Computed values

## initially clean buckled-dimer Si(100)-p(2×2) with 10.2 Cl atoms added per nm², one impact of a neutral 50 eV Ar atom, incidence 0° from the normal, target 0.1 Å from the outermost atom, Cl, straight path 0.10 Å from Cl elevated 1.0 Å above the top and 1.68 Å from Si at the top, T_slab = 0 K
r²SCAN molecular dynamics results
remark: not checked against measurements; one trajectory, not a mean
energy along the normal that the reflected Ar lacks to escape: 0.03 eV
lateral kinetic energy of the reflected Ar (as it comes clear): 0.13 eV
kinetic energy of the SiCl2 ejected from the front: 0.57 eV
exit angle of the SiCl2 ejected from the front (from the normal): 22 degrees
rotational and vibrational kinetic energy of the SiCl2 ejected from the front (as it comes clear): 0.74 eV